a-InGaZnO (In:Ga:Zn = 2:1:2), O atom (neighbours Ga at 1.93 Å (which has 4 O), Zn at 1.98 Å (4 O), Zn at 1.99 Å (5 O), In at 2.17 Å (6 O); 2.52 Å from the defect) at an O vacancy (charge 0; the missing O was bonded to 1 In, 1 Ga and 2 Zn; nearest metals Zn at 1.5 Å, Ga at 1.7 Å, In at 1.9 Å, Zn at 2.6 Å and Zn at 3.6 Å)
functional: r2SCAN with half a core hole
remark: such values missed their lab check; a learned potential made the glass
change in oxygen K-edge X-ray absorption onset energy from that of the same atom without the defect: -0.64 eV
O K-edge absorption centroid shift relative to the same atom without the defect: -0.10 eV

interstitial C near the interface of SiO2 on the polar faces of 4H-SiC, 6.8 Å into the 4H-SiC from interface 1, the Si face, (0001), of 4H-SiC against SiO2, bonded to 1 C + 2 Si at charge +2, bonded to 1 C + 3 Si at charge -2
functional: HSE06
remark: one site in one model
net spin magnetic moment in charge state +1: 1 μ_B
d(C–C), shortest bond of the C atom, q = +1: 1.309 angstrom
IAO charge of the C atom, charge state +1: -0.44 e
Hirshfeld spin moment of the C atom carrying the most spin, charge state +1: 0.29 μ_B

hydroxylated (0001) surface of α-Al2O3 with a bridging OH density of 15.3 nm⁻², Al atom (in C4H10AlO; bonded to O and C, and to 2 O of the surface) of the adsorbed product of the step O-H* + AlMe2(OiPr) → O-AlMe(OiPr)* + CH4, coverage 0.73 per nm²
functional: PBEsol ΔSCF on r2SCAN+rVV10 geometries
remark: its lab check passed, but had no case like this; its calibration, in a metal, may not carry over; the product may have lower forms
EB(Al 2p3/2) (adsorbate-free surface E_vac = 0, calibrated to one experimental line): 77.26 eV

single F-for-O substitution in amorphous-phase In2O3, at an O site originally bonded to In at 2.13 Å, In at 2.14 Å, In at 2.31 Å, In at 2.34 Å
functional: r2SCAN
remark: a learned potential made the glass; not checked against measurements; one site in one model; the ion has left its site, so it's more like an interstitial near a neutral vacancy; in a larger cell the conduction band may take its electrons
trap depth Ec − Et (+1/-1): -0.67 eV

gaseous ZrCpF3⁺, doublet, cation of: (cyclopentadienyl)trifluorozirconium
functional: ωB97X-D3(BJ)
zero point energy (ZPE): 2.399 eV

free pair of neutral hydrogen and iridium atoms, lowest electronic state found, relative to the separate atoms
functional: scalar-relativistic r2SCAN
remark: not checked against measurements
energy relative to the separated atoms at R = 0.3 Å: 513.2 eV
energy relative to the separated atoms at R = 0.35 Å: 353.1 eV
energy relative to the separated atoms at R = 0.4 Å: 250.0 eV

CH3Cl adsorbed on Mo(321)
functional: rev-vdW-DF2
ΔZPE_ads: 0.01 eV
net Bader charge of the adsorbate: -0.10 e
ΔWF on adsorption, 1.11 nm² per adsorbate: -0.67 eV
highest harmonic vibrational frequency of the adsorbate: 3105 1/cm

diamond-cubic Ge [Fd-3m], Ba on Ge's site
functional: HSE06
remark: a further charge may be stable; a charge may not be stable; this method missed its lab check
lowest thermodynamically stable charge state: -2 e

Sr dopant on the Al sublattice at the (10-10)-plane 180° domain wall in wurtzite AlN, the zigzag inversion boundary IDB*, charge -1, one defect per 93 Å² of wall
functional: r2SCAN on r2SCAN+rVV10 geometries
remark: not checked against measurements; uncorrected for its images' field, which can attract the wall
magnitude of the energy change of the defect from one domain to the other: 0.000 eV

pristine (-111) facet of m-ZrO2, surface O atom (bonded to 3 Zr, and to Mo of the adsorbate; 1.2 Å below the adsorbate-free surface's top heavy atom) beside the adsorbed product of the step MoO2Cl2 → MoO2Cl* + Cl*, coverage 0.75 per nm²
functional: PBEsol ΔSCF on r2SCAN+rVV10 geometries
remark: its lab check passed, but had no case like this; the product may have lower forms
EB(O 1s) (adsorbate-free surface E_vac = 0, calibrated to one experimental line): 535.45 eV
binding energy offset of the oxygen 1s photoemission peak from the substrate's own peak: 0.11 eV

Si–N bond cleavage by aqueous OH⁻ in the silicon nitride cluster model Si(NH2)2F-NHSiH3, 2 further explicit waters, etchant at 1 mol/L, associative path
functional: DLPNO-CCSD(T)/CBS//B3LYP-D4 plus ωB97M-V/SMD solvation
remark: this method missed its lab check
Gibbs free energy of the reactant complex relative to the separated reactants at 25 °C: 28.6 kJ/mol
ΔG_TS1 referenced to the separate reactants (Si–O bond making and H transfer, T = 25 °C): 53.4 kJ/mol
relative Gibbs energy of intermediate 1 (adduct, 25 °C, separated reactants = 0): -13.4 kJ/mol
Gibbs free energy of the second transition state (H transfer) relative to the separated reactants at 25 °C: 25.7 kJ/mol
Gibbs energy ΔG of the 2nd intermediate (addition complex) relative to the infinitely separated reactants at 25 °C: 22.4 kJ/mol
relative Gibbs energy of TS3 (Si-N scission and H transfer, 25 °C, separated reactants = 0): 27.6 kJ/mol

adsorbed CH3CH2CH2CH3 on Al/Ni-terminated NiAl(110)
functional: detailed balance with unit sticking on optB88-vdW//rev-vdW-DF2
remark: the same calculation in rev-vdW-DF2 missed its lab check on binding energies
log10(kd/s⁻¹) for desorption at 200 °C: 11.2
log10(kd/s⁻¹) for desorption at 300 °C: 11.8
log10(kd/s⁻¹) for desorption at 400 °C: 12.3

elementary step chain-C6* → CCCCC* + C* on Al3Ti(110) (Al termination), chain-C6: a chain of bare carbon atoms
functional: rev-vdW-DF2
remark: this method missed its lab check; the barrier may be too low, as DFT didn't follow the whole path
transition-state energy relative to the adsorbed reactant: 1.26 eV

Si0.5Ge0.5(100)-(2×1), with one Cl on each dimer atom, etch step (*Ge)(*Si)GeCl2 + HCl(g) → (*Si)GeCl3 + *GeH (HCl breaking the Ge-Ge back bond; once the site has reacted with 1 HCl), at the Ge that starts bonded to Cl at 2.17, Cl at 2.18, Si at 2.41 and Ge at 2.45 Å, whose 2.45 Å bond breaks, 1.22 nm² cell
functional: transition-state theory on RPBE//r2SCAN+rVV10
remark: r2SCAN+rVV10 missed its lab check on barriers; includes the strain of a crowded layer; one random arrangement of the alloy
log₁₀[r(1 Torr, 25 °C)/s⁻¹] for reaction from the gas phase (r per free site): -33.3
log₁₀[r(1 Torr, 250 °C)/s⁻¹] for reaction from the gas phase (r per free site): -17.9
log₁₀[r(1 Torr, 600 °C)/s⁻¹] for reaction from the gas phase (r per free site): -9.6

ZnF2(110), ligand transfer F* + AlCl(CH3)2 → Cl* + AlF(CH3)2, which hands Cl to a top Zn atom (originally bonded to 5 F), 1.65 nm² cell
functional: HSE06-D3(BJ)//r2SCAN+rVV10
remark: r2SCAN+rVV10 missed its lab check on barriers; a higher saddle may lie on the way; a lower path may exist
Ea from the adsorbed state: 0.41 eV
energy of the transition state relative to the isolated reactants: -1.55 eV
Ea,rev (from the adsorbed products): 0.04 eV

gas-phase dissociation Rh(allyl)(CO) → Rh(allyl) + CO
functional: PBE0-D3(BJ)//ωB97X-D3(BJ)
remark: not checked against measurements
bond dissociation energy at 0 K: 2.12 eV

Au4Al [P213], r2SCAN structure
functional: LAK + Boltzmann transport with a constant mean free path
remark: the same calculation in r2SCAN missed its lab check; the mean Hall coefficient's sign depends on the scattering that is assumed
Hall carrier concentration nH at 295 K (from the magnitude of the mean RH): 15.7 ×10²² cm⁻³
Hall mobility per nanometre of carrier mean free path (T = 295 K): 0.177 cm²/(V s)

GaN (10-10) surface, NH2:Ga = 1:1 and H:N = 1:1 in the top layer, NH2 on Ga and H on N, reaction N-GaMe2* + NH3 → N-GaMe(NH2)* + CH4 (co-reactant's ligand exchange; following N-H* + GaMe3 → N-GaMe2* + CH4; the grafted Ga is bonded to one N and one NH2 of the surface), 0.99 nm² cell
functional: transition-state theory on RPBE//r2SCAN+rVV10
remark: r2SCAN+rVV10 missed its lab check on barriers
log10 of the gas-surface reaction rate in s⁻¹ per free site at a reactant gas pressure of 1 Torr and 100 °C: -22.2
log10 of the gas-surface reaction rate in s⁻¹ per free site at a reactant gas pressure of 1 Torr and 200 °C: -16.7
log10 of the gas-surface reaction rate in s⁻¹ per free site at a reactant gas pressure of 1 Torr and 300 °C: -13.1
log10 of the gas-surface reaction rate in s⁻¹ per free site at a reactant gas pressure of 1 Torr and 400 °C: -10.6

third intermediate in the aqueous cleavage of the Si-N bond of SiF3-NHSiH3 (a cluster model of silicon nitride) by NH2O⁻, 3 further explicit waters, etchant at 1 mol/L, associative path; at this point: adduct
functional: ωB97M-V/SMD//B3LYP-D4
WBI of the Si–N bond to the leaving group: 0.65
IAO-derived charge of the silicon center: 1.90 e
leaving N atom charge (IAO): -1.20 e

amorphous In-Ga-Zn oxide (In:Ga:Zn = 1:3:2), O atom (of a hydroxyl; neighbours Ga at 1.86 Å (which has 4 O), Ga at 1.87 Å (4 O); H at 1.046 Å; 1.05 Å from the defect) at interstitial H (charge -1; as a hydroxyl; nearest metals Ga at 2.4 Å, Ga at 2.4 Å, In at 2.6 Å, In at 2.6 Å and Ga at 3.0 Å)
functional: r2SCAN ΔSCF
remark: a learned potential made the glass; it may ionize in a larger cell; metals trap two of the electrons, and in HSE06 such forms are almost never as stable as charge +1; without the cell's charged background, about 0.2 eV higher per unit of positive charge
oxygen 1s core-level binding energy minus its mean value in the film without defects: 1.31 eV

InGaZnO4 [P2/m], Ag-on-Ga substitution (Ag_Ga), with its cations ordered, in its lowest form at each charge
functional: HSE06
remark: the supercell may bias an open shell's anisotropy; not checked against measurements
lowest principal elastic dipole moment at charge -1 and EF = Ev (positive sign: defect expands the lattice): 5.7 eV
P2 (principal elastic dipole components ordered P1 ≤ P2 ≤ P3, positive = expansive), q = -1, EF = E_VBM: 11.3 eV
largest principal value of the elastic dipole tensor in charge state -1 with the Fermi level at the VBM (positive for lattice expansion): 15.4 eV

gaseous MnS2, name: manganese disulfide
functional: ωB97M-V//ωB97X-D3(BJ)
remark: not checked against measurements; unsure, as CCSD(T) disagrees; spin-contaminated
adiabatic IP (cation undergoes rearrangement): 7.97 eV

a-InGaZnO (In:Ga:Zn = 4:1:1), Zn atom (neighbours O at 1.95, 1.99, 2.01 and 2.03 Å; nearest metal In at 3.09 Å), defect-free, quenched sample 2
functional: LAK ΔSCF on r2SCAN geometries
remark: not checked against measurements; a learned potential made the glass
zinc 2p core-level binding energy minus its mean value in the film without defects: 0.23 eV

CoSi2(111) without adsorbates, its outer trilayer consisting of one Co plane between two Si planes, F atom (bonded to Si of the surface) of adsorbed atomic F, coverage 0.91 per nm²
functional: r2SCAN+rVV10
F–Si bond length to the surface: 1.61 angstrom
z − z(top heavy atom of the adsorbate-free surface): 1.5 angstrom

wurtzite AlN co-doped with 12.5% Mg and 12.5% Zr on the cation sublattice, with the dopants filling adjacent basal planes one after another, stress-free, Al36Mg6Zr6N48 cell, single domain
functional: LDA
remark: the same calculation in r2SCAN+rVV10 missed its lab check
d33: 7.2 pm/V
d31: -3.0 pm/V
d15: -7.2 pm/V
substrate-clamped piezoelectric response d33,f along c: 4.80 pm/V

PF* → F* + P* on Co(0001)
functional: optB88-vdW//rev-vdW-DF2
remark: not checked against measurements
energy of reaction with all species adsorbed separately: -0.20 eV

2H-WS2, Fe-on-W substitution (Fe_W)
functional: HSE06
remark: less sure for a partly filled d or f shell; a charge may not be stable; this method missed its lab check
trap level Et − Ev (-2/-4): 1.49 eV
trap depth Ec − Et (-2/-4): 0.10 eV

OH-terminated m-HfO2(-111) (terminal OH: 2.3 nm⁻², bridging OH: 2.3 nm⁻²), C atom (bonded to 3 H and C; one of 4 alike) of intact adsorbed SiH3(NiPr2), coverage 0.76 per nm²
functional: r2SCAN+rVV10
C-H bond distance: 1.09 angstrom
r(C-C): 1.53 angstrom
z − z(top heavy atom of the adsorbate-free surface): 3.1 angstrom

gaseous ZnI, name: zinc monoiodide
functional: B2GP-PLYP-D3(BJ)//ωB97X-D3(BJ)
remark: not checked against measurements
vertical IP: 8.31 eV
adiabatic ionization energy (AIE): 8.28 eV
adiabatic electron affinity (EA_a): 2.27 eV

a shorted capacitor of polar (Pca21) HfO2 (001) between Si-ended CoSi2(001) electrodes, 8 cation planes thick, fluorite-type CoSi2 strained to fit the film, abrupt single-domain model, polarization counted from cubic fluorite
functional: HSE06 band edges on the r2SCAN+rVV10 line-up
remark: this method missed its lab check; the electrode is strained by up to 5.6%
Φn (P pointing away from the interface): 2.30 eV
electron barrier height for polarization directed toward the interface: 2.20 eV
EF − EV at the interface that the polarisation points away from: 3.81 eV
φBp at the interface where P points from the film into the electrode: 3.91 eV

Cu [Fm-3m], free-standing 3.1 nm thick (111) film, 15 atomic layers, with 9 H atoms/nm² adsorbed in an ordered layer on the top face
functional: PBEsol on rescaled r2SCAN geometries
remark: not checked against measurements
[E(slab + n H) − E(slab) − (n/2) E(H2)]/n without ZPE: -0.38 eV

gas-phase reaction Pb(OEt)4 → Pb(OEt)3 + OEt
functional: ωB97M-V//PBE0-D3(BJ)
remark: not checked against measurements
enthalpy of bond dissociation at 298 K: 188.5 kJ/mol
Gibbs free energy of reaction at 298 K and 1 bar: 127 kJ/mol
Gibbs free energy of reaction at 500 K and 1 bar: 83 kJ/mol
Gibbs free energy of reaction at 700 K and 1 bar: 39 kJ/mol